* V3C (space group Pnma), (010) surface, 9.8 Å film: HISS electronic density of states near the Fermi level (within about 0.2 eV) 0.439 states/eV per atom
* Mg2YCu2Ge2 (space group R-3m), (11-20) surface, 10.5 Å film: BEEF-vdW electronic density of states near the Fermi level (within about 0.2 eV) 0.327 states/eV per atom
* Al2CuNi (11-20) surface (space group R3m), 6.8 Å film: DFT (r2SCAN) electronic density of states near the Fermi level (within about 0.2 eV) 0.649 states/eV per atom
* Ir3Si2 (11-20) surface (space group P-3m1), 6.0 Å film: HSE12 electronic density of states near the Fermi level (within about 0.2 eV) 0.339 states/eV per atom
* AlZrMg (space group P-62m): DFT (PBEsol) electronic density of states near the Fermi level (within about 0.2 eV) 0.536 states/eV per atom, shear modulus (VRH average) 65.78 GPa, E_Hill 157.2 GPa, c11 164.8 GPa, c12 37.74 GPa, c13 57.00 GPa
* Ga2Au3Pd3 (space group P-62m): BEEF-vdW electronic density of states near the Fermi level (within about 0.2 eV) 0.449 states/eV per atom
* AlZn7 (space group I4/mmm): r²SCAN+D3(BJ) electronic density of states near the Fermi level (within about 0.2 eV) 0.273 states/eV per atom
* CoFeCaC2 (100) surface (space group I-4m2), 10.2 Å film: hybrid DFT (HSE06) electronic density of states near the Fermi level (within about 0.2 eV) 0.297 states/eV per atom
* AlZnCa6 (100) surface (space group I4/mmm), 7.9 Å film: HSEsol (remark: doubtful) electronic density of states near the Fermi level (within about 0.2 eV) 0.786 states/eV per atom
* HfTiMoCo (space group F-43m), (110) surface, 4.4 Å film: DFT (LDA) electronic density of states near the Fermi level (within about 0.2 eV) 1.193 states/eV per atom
* HfTaSe2Te2 (space group Cm), sheet, 3 layers: rVV10 electronic density of states near the Fermi level (within about 0.2 eV) 0.506 states/eV per atom
* Cu3Ni (11-20) surface (space group R-3m), 5.0 Å film: DFT (PBEsol) electronic density of states near the Fermi level (within about 0.2 eV) 0.784 states/eV per atom, spin polarization near the Fermi level -42.08 %, maximum atom-resolved spin moment 0.414 Bohr magnetons